DFT results

According to DFT-r2SCAN, monoclinic Na₂Hf₂ZrS₆ in C2/m, monoclinic has an EFG Vzz (Na) of -0.32 ×10²¹ V/m², a Na-site field-gradient asymmetry parameter of 0.02, an unsigned quadrupole coupling constant (QCC) of Na of 0.804 MHz, a maximum sodium nuclear quadrupole resonance (NQR) frequency of 0.402 MHz, an EFG Vzz (Hf) of -5.88 ×10²¹ V/m² and a Hf-site field-gradient asymmetry parameter of 0.18.
According to DFT-r2SCAN, orthorhombic Sc₄AuSnO in Cmcm, orthorhombic has a free-carrier plasma energy without interband screening of 1.90 eV, a minimum principal-axis bare plasma energy ħω_p,min of 1.18 eV, an energy of the lowest plasmon mode of 13.38 eV, a percentage of solar radiation absorbed by an opaque slab of 49 %, a T_lum (film thickness 10 nm) of 30 % and a width of the photon-energy range with hyperbolic dispersion of 0.00 eV.
According to DFT-r2SCAN, rhombohedral Sr₂Mg(BO₃)₂ in R3̄m, rhombohedral has an EFG Vzz (Sr) of 9.32 ×10²¹ V/m², a Sr-site field-gradient asymmetry parameter of 0.00, an unsigned quadrupole coupling constant (QCC) of Sr of 68.8 MHz, a maximum strontium nuclear quadrupole resonance (NQR) frequency of 11.5 MHz, an EFG Vzz (Mg) of -0.21 ×10²¹ V/m² and a Mg-site field-gradient asymmetry parameter of 0.00.
According to r2SCAN+rVV10, Te in P63mc has a distance between nearest tellurium atoms of 3.04 angstrom.
According to r2SCAN+rVV10, Y2MnTe4 in Fd-3m has a mean Bader basin volume V_Bader of Y of 16.3 Å³, a mean Bader basin volume V_Bader of Mn of 17.7 Å³ and a mean Bader basin volume V_Bader of Te of 46.9 Å³.
According to DFT-r2SCAN, Mg2Co2Al in Immm has a bulk modulus B of 84 GPa.
According to r2SCAN+rVV10, triclinic C₁₂H₃₄Cl₂N₂O₂ in P1̄, triclinic has an electron effective mass m* of 0.99 m_0.
At the r2SCAN+rVV10 level, triclinic C₂₄H₃₈N₄NiO₄P₂S₄ in P1̄, triclinic shows a stiffness matrix element C44 of 12.5 GPa, a stiffness matrix element C55 of 9.0 GPa, a stiffness matrix element C66 of 6.3 GPa, a stiffness matrix element C14 of -2.6 GPa, a stiffness matrix element C15 of -1.5 GPa and a stiffness matrix element C16 of 1.9 GPa.
According to DFT-r2SCAN, ScZr2 in Cmcm has a mean Bader basin volume V_Bader of Sc of 14.2 Å³ and a mean Bader basin volume V_Bader of Zr of 28.4 Å³.
According to DFT-r2SCAN, orthorhombic Y₂CuGe₄ in Amm2, orthorhombic has a Ge 4p orbital occupancy per atom of 2.9 and a DOS-weighted average of E − EF over occupied Ge 4p states of -3.24 eV.
At the DFT-r2SCAN level, hexagonal La₁₀Ge₃P₃ in P6̄2m, hexagonal shows a DOS(EF) of 0.98 per eV per atom.
At the r2SCAN+rVV10 level, K2CdZnCl6 in R-3 shows a minimum zinc–chlorine bond distance d_min of 2.45 angstrom, a minimum cadmium–chlorine bond distance d_min of 2.61 angstrom and a minimum potassium–chlorine bond distance d_min of 3.10 angstrom.